crystal  space group  theory  states at the Fermi level [per eV per atom]
La₂YRhAl₃Si₂  Amm2, No. 38  r²SCAN  0.33
TiFeAl5  P4/mmm  r²SCAN  0.42
GeNbS2  P63/mmc  r²SCAN  0.29
Ba3Mg7Zn2  R-3m  r²SCAN  0.70
La4YSe7  Cm  r²SCAN+rVV10  0.15
CsInO  Cmce, No. 64  r²SCAN+rVV10  0.019
YMn₄Am₃O₁₂  Pm, No. 6  r²SCAN+U  0.033
NbPd₁₂Ga₃  P4/mmm, No. 123  r²SCAN  0.54
Sc₃Zr₂  R3̄m, No. 166  r²SCAN  1.33
W₂CrB₂  P4/mbm, No. 127  r²SCAN  0.47
MgPdAl3  Pnma  r²SCAN  0.27
Cu₂HgSnSe₃S  Cm, No. 8  r²SCAN  0.006